Calculations on an O atom (bonded to 2 Ga and 1 Zn; 3.61 Å from the defect) at an O vacancy (charge 0; the missing O was bonded to 1 Ga and 3 Zn; nearest metals Ga at 1.4 Å, Zn at 2.0 Å, Zn at 2.4 Å, Zn at 2.5 Å and Ga at 3.4 Å) in amorphous ternary oxide containing gallium and zinc in a mole ratio of 1 to 2 with r2SCAN meta-GGA (remark: not checked against measurements; a learned potential made the glass; includes a lasting rearrangement of the glass; with the core hole its sign may differ) yield an initial-state O 1s binding-energy shift (relative to its element's mean in the defect-free film) of 0.10 eV and an initial-state O 1s binding-energy shift (relative to the same atom without the defect) of -0.42 eV.
Calculations on an O atom (bonded to 1 In and 2 Ga; 3.34 Å from the defect) at an O vacancy (charge +2; the missing O was bonded to 1 In and 2 Ga; nearest metals Ga at 1.7 Å, Ga at 2.0 Å, In at 2.5 Å, Ga at 3.0 Å and Ga at 3.0 Å) in amorphous ternary oxide containing indium and gallium in a mole ratio of 1 to 2 with r2SCAN meta-GGA (remark: not checked against measurements; a learned potential made the glass; without the cell's charged background, about 0.2 eV higher per unit of positive charge; with the core hole its sign may differ) yield an initial-state O 1s binding-energy shift (relative to its element's mean in the defect-free film) of 0.49 eV and an initial-state O 1s binding-energy shift (relative to the same atom without the defect) of -0.13 eV.
With r2SCAN meta-GGA, we obtain for an O atom (of a hydroxyl; neighbours In at 2.18 Å (which has 6 O), Ga at 2.24 Å (6 O), In at 2.25 Å (6 O); H at 0.979 Å; 0.98 Å from the defect) at interstitial H (charge +1; as a hydroxyl; nearest metals Ga at 2.6 Å, In at 2.7 Å, In at 2.8 Å, In at 2.8 Å and Ga at 3.1 Å) in amorphous ternary oxide containing indium and gallium in a mole ratio of 2 to 1 (remark: not checked against measurements; a learned potential made the glass; without the cell's charged background, about 0.2 eV higher per unit of positive charge; with the core hole its sign may differ) an initial-state O 1s binding-energy shift (relative to its element's mean in the defect-free film) of 1.06 eV and an initial-state O 1s binding-energy shift (relative to the same atom without the defect) of 1.60 eV.
With r2SCAN meta-GGA, we obtain for an O atom (bonded to 1 In, 1 Ga and 1 Zn; 3.18 Å from the defect) at an O vacancy holding one H (charge -1; as H on metal; the missing O was bonded to 1 In, 2 Ga and 1 Zn; nearest metals Zn at 1.9 Å, Ga at 1.9 Å, In at 2.5 Å, Ga at 2.9 Å and Ga at 3.1 Å) in a-InGaZnO4 (remark: not checked against measurements; a learned potential made the glass; it may ionize in a larger cell; metals trap two of the electrons, and in HSE06 such forms are almost never as stable as charge +1; includes a lasting rearrangement of the glass; without the cell's charged background, about 0.2 eV higher per unit of positive charge; with the core hole its sign may differ) an initial-state O 1s binding-energy shift (relative to its element's mean in the defect-free film) of -0.10 eV and an initial-state O 1s binding-energy shift (relative to the same atom without the defect) of 0.10 eV.
Calculations on an O atom (bonded to 2 Ga and 1 Zn; 3.03 Å from the defect) at an O vacancy with one H 6.0 Å away (charge -1; as H on metal; the missing O was bonded to 1 In and 2 Ga; the metals nearest to the vacant site are In at 2.0 Å, Zn at 2.3 Å, Ga at 2.5 Å, Ga at 3.0 Å and In at 3.1 Å) in amorphous In-Ga-Zn oxide (In:Ga:Zn = 2:3:1) with r2SCAN meta-GGA (remark: not checked against measurements; a learned potential made the glass; it may ionize in a larger cell; metals trap two of the electrons, and in HSE06 such forms are almost never as stable as charge +1; without the cell's charged background, about 0.2 eV higher per unit of positive charge; with the core hole its sign may differ) yield an initial-state O 1s binding-energy shift (relative to its element's mean in the defect-free film) of 0.36 eV and an initial-state O 1s binding-energy shift (relative to the same atom without the defect) of -0.36 eV.
Calculations on an O atom (bonded to 3 Ga; 3.81 Å from the defect) at interstitial H (charge +1; as a hydroxyl; nearest metals Ga at 2.3 Å, Ga at 2.4 Å, Ga at 2.7 Å, Ga at 2.9 Å and Ga at 3.0 Å) in amorphous Ga-Zn oxide (Ga:Zn = 5:1) with r2SCAN meta-GGA (remark: not checked against measurements; a learned potential made the glass; without the cell's charged background, about 0.2 eV higher per unit of positive charge; with the core hole its sign may differ) yield an initial-state O 1s binding-energy shift (relative to its element's mean in the defect-free film) of 0.75 eV and an initial-state O 1s binding-energy shift (relative to the same atom without the defect) of -0.05 eV.
With r2SCAN meta-GGA, we obtain for an O atom (bonded to 2 In and 2 Zn; 2.73 Å from the defect) at an O vacancy with one H 3.7 Å away (charge -1; as H on metal; the missing O was bonded to 2 In and 2 Zn; the metals nearest to the vacant site are Zn at 1.8 Å, In at 2.0 Å, Zn at 2.3 Å, In at 2.7 Å and In at 3.4 Å) in a-InGaZnO (In:Ga:Zn = 5:1:6) (remark: not checked against measurements; a learned potential made the glass; it may ionize in a larger cell; metals trap two of the electrons, and in HSE06 such forms are almost never as stable as charge +1; without the cell's charged background, about 0.2 eV higher per unit of positive charge; with the core hole its sign may differ) an initial-state O 1s binding-energy shift (relative to its element's mean in the defect-free film) of 0.32 eV and an initial-state O 1s binding-energy shift (relative to the same atom without the defect) of 0.27 eV.
With r2SCAN meta-GGA, we obtain for an O atom (bonded to 2 In, 1 Ga and 1 Zn; 3.36 Å from the defect) at an O vacancy (charge 0; the missing O was bonded to 2 In and 1 Zn; nearest metals In at 2.0 Å, Zn at 2.3 Å, In at 2.6 Å, Zn at 2.6 Å and In at 3.0 Å) in a-InGaZnO (In:Ga:Zn = 2:1:3) (remark: not checked against measurements; a learned potential made the glass; it may ionize in a larger cell; with the core hole its sign may differ) an initial-state O 1s binding-energy shift (relative to its element's mean in the defect-free film) of 0.22 eV and an initial-state O 1s binding-energy shift (relative to the same atom without the defect) of 0.21 eV.
With r2SCAN meta-GGA, we obtain for an O atom (bonded to 4 In; 3.08 Å from the defect) at interstitial H (charge +1; as a hydroxyl; nearest metals In at 2.5 Å, In at 2.6 Å, In at 2.7 Å, In at 2.8 Å and Zn at 2.9 Å) in amorphous In-Zn oxide (In:Zn = 5:1) (remark: not checked against measurements; a learned potential made the glass; without the cell's charged background, about 0.2 eV higher per unit of positive charge; with the core hole its sign may differ) an initial-state O 1s binding-energy shift (relative to its element's mean in the defect-free film) of 0.21 eV and an initial-state O 1s binding-energy shift (relative to the same atom without the defect) of 0.31 eV.
With r2SCAN meta-GGA, we obtain for an O atom (bonded to 4 In; 3.57 Å from the defect) at an O vacancy with one H 2.8 Å away (charge -1; as H on metal; the missing O was bonded to 3 In and 1 Ga; the metals nearest to the vacant site are Ga at 1.4 Å, In at 2.0 Å, In at 2.5 Å, In at 3.6 Å and Ga at 3.9 Å) in a-InGaZnO (In:Ga:Zn = 3:1:1) (remark: not checked against measurements; a learned potential made the glass; metals trap two of the electrons, and in HSE06 such forms are almost never as stable as charge +1; without the cell's charged background, about 0.2 eV higher per unit of positive charge; with the core hole its sign may differ) an initial-state O 1s binding-energy shift (relative to its element's mean in the defect-free film) of -0.07 eV and an initial-state O 1s binding-energy shift (relative to the same atom without the defect) of -0.09 eV.
With r2SCAN meta-GGA, we obtain for an O atom (bonded to 4 In; 3.10 Å from the defect) at interstitial H (charge +1; as a hydroxyl; nearest metals Zn at 2.4 Å, In at 2.5 Å, Zn at 2.5 Å, In at 2.9 Å and Zn at 3.1 Å) in amorphous In-Zn oxide (In:Zn = 2:1) (remark: not checked against measurements; a learned potential made the glass; without the cell's charged background, about 0.2 eV higher per unit of positive charge; with the core hole its sign may differ) an initial-state O 1s binding-energy shift (relative to its element's mean in the defect-free film) of 0.11 eV and an initial-state O 1s binding-energy shift (relative to the same atom without the defect) of 0.13 eV.
Calculations on an O atom (bonded to 1 In and 2 Ga; to 2 In and 2 Ga without the defect; 2.55 Å from the defect) at an O vacancy holding one H (charge +1; as H on metal; the missing O was bonded to 3 In and 1 Ga; nearest metals In at 2.0 Å, In at 2.1 Å, Ga at 2.4 Å, In at 2.6 Å and In at 3.8 Å) in amorphous In-Ga oxide (In:Ga = 1:1) with r2SCAN meta-GGA (remark: not checked against measurements; a learned potential made the glass; without the cell's charged background, about 0.2 eV higher per unit of positive charge; with the core hole its sign may differ) yield an initial-state O 1s binding-energy shift (relative to its element's mean in the defect-free film) of 0.66 eV and an initial-state O 1s binding-energy shift (relative to the same atom without the defect) of 0.35 eV.
With r2SCAN meta-GGA, we obtain for an O atom (neighbours Ga at 1.83 Å (which has 4 O), Ga at 1.83 Å (4 O), Zn at 1.92 Å (4 O)) in a-InGaZnO (In:Ga:Zn = 1:3:2) (pristine structure from quench run 8) (remark: not checked against measurements; a learned potential made the glass) an initial-state O 1s binding-energy shift (relative to its element's mean in the defect-free film) of -0.03 eV.
Calculations on an O atom (bonded to 3 In and 1 Ga; 3.24 Å from the defect) at interstitial H (charge -1; as a hydroxyl; nearest metals In at 2.5 Å, In at 2.6 Å, In at 2.8 Å, In at 3.0 Å and In at 3.3 Å) in amorphous In-Ga oxide (In:Ga = 3:1) with r2SCAN meta-GGA (remark: not checked against measurements; a learned potential made the glass; it may ionize in a larger cell; metals trap two of the electrons, and in HSE06 such forms are almost never as stable as charge +1; without the cell's charged background, about 0.2 eV higher per unit of positive charge; with the core hole its sign may differ) yield an initial-state O 1s binding-energy shift (relative to its element's mean in the defect-free film) of 0.14 eV and an initial-state O 1s binding-energy shift (relative to the same atom without the defect) of -0.07 eV.
With r2SCAN meta-GGA, we obtain for an O atom (bonded to 1 In and 3 Zn; 3.00 Å from the defect) at an O vacancy (charge +2; the missing O was bonded to 1 In and 3 Zn; nearest metals Zn at 2.2 Å, In at 2.3 Å, Zn at 2.3 Å, Zn at 2.5 Å and Zn at 3.3 Å) in amorphous ternary oxide containing indium and zinc in a mole ratio of 1 to 5 (remark: not checked against measurements; a learned potential made the glass; without the cell's charged background, about 0.2 eV higher per unit of positive charge; with the core hole its sign may differ) an initial-state O 1s binding-energy shift (relative to its element's mean in the defect-free film) of 0.23 eV and an initial-state O 1s binding-energy shift (relative to the same atom without the defect) of 0.34 eV.
With r2SCAN meta-GGA, we obtain for an O atom (bonded to 2 In and 1 Zn; 1.70 Å from the defect) at interstitial H (charge -1; as a hydroxyl; nearest metals Ga at 2.3 Å, Zn at 2.4 Å, In at 2.9 Å, Zn at 3.1 Å and In at 3.3 Å) in a-InGaZnO (In:Ga:Zn = 2:1:2) (remark: not checked against measurements; a learned potential made the glass; the structure isn't a minimum in HSE06; metals trap two of the electrons, and in HSE06 such forms are almost never as stable as charge +1; includes a lasting rearrangement of the glass; without the cell's charged background, about 0.2 eV higher per unit of positive charge; with the core hole its sign may differ) an initial-state O 1s binding-energy shift (relative to its element's mean in the defect-free film) of -0.22 eV and an initial-state O 1s binding-energy shift (relative to the same atom without the defect) of 0.49 eV.